Calculated properties

* YMgB in Cmcm: r2SCAN meta-GGA average QTAIM atomic volume of Y 17.6 Å3, average QTAIM atomic volume of Mg 26.0 Å3, average QTAIM atomic volume of B 14.4 Å3
* ScRh3Al2 in P-3m1: r2SCAN meta-GGA volume 14.2 Å³/atom
* Cr2TeSe2 in Immm: r2SCAN meta-GGA (ρλ)_max (worst transport axis) 106 ×10⁻¹⁶ Ω m², current spin polarisation P 100 %
* C2H3KN4O4 in P21/c: r2SCAN+rVV10 distance to the convex hull 574 meV atom⁻¹, cohesive energy per atom 4.25 eV atom⁻¹, density 2.08 g cm⁻³
* MoCrMn in Imma: r2SCAN meta-GGA ⟨ε_2^inter⟩ (800–2500 nm) 53
* Eu2FeSbO6 in C2/m: r2SCAN+U volume 12.6 Å³/atom
* Y3CBi in Cmcm: r2SCAN meta-GGA enthalpy of formation -0.71 eV atom⁻¹
* Rh6PtSn in C2/m: r2SCAN meta-GGA modulus of elasticity in shear 104 GPa, Young's modulus 273 GPa, negative ratio of transverse to axial strain 0.31, density 13.2 g cm⁻³, bulk modulus 240 GPa, elastic anisotropy (universal index) 0.25
* SrMgRuGa2 in P4/mmm: r2SCAN meta-GGA Re ε_r at 633 nm wavelength 12, imaginary dielectric function ε_2(633 nm) 11
* V6NiGe in Pm-3: r2SCAN meta-GGA μ_0M_s 0.35 T, electron spin polarisation at ε_F 24 %
* Y6PtP2Se3 in C2/m: r2SCAN meta-GGA V_zz at the P nucleus 0.52 ×10²¹ V/m², asymmetry parameter η of the P EFG tensor 0.14
* Co3(PO4)4 in P21/c: HSE06 hybrid DFT largest sphere-integrated Co moment magnitude 3.12 μ_B, largest sphere-integrated O moment magnitude 0.42 μ_B
* CaRh6Bi4 in P-6m2: r2SCAN meta-GGA calcium 3d density of states at the Fermi energy per eV per calcium atom 0.20, rhodium 4d density of states at the Fermi energy per eV per rhodium atom 0.63, bismuth 6s density of states at the Fermi energy per eV per bismuth atom 0.023, bismuth 6p density of states at the Fermi energy per eV per bismuth atom 0.29
* Cs3PaSe8 in I-42m: r2SCAN+rVV10 shifted to the HSE06 gap refractive index for 589 nm light polarised normal to the c axis 2.45, c-axis refractive index at 589 nm 2.75
* C6H8O2 in C2/m: r2SCAN+rVV10 distance to the convex hull 266 meV atom⁻¹, cohesive energy per atom 4.63 eV atom⁻¹, density 1.51 g cm⁻³
* Sc2MgPd4Ga in R-3m: r2SCAN meta-GGA interband contribution to ε_2 at 3 eV 8.6, interband contribution to ε_2 at 5 eV 9.2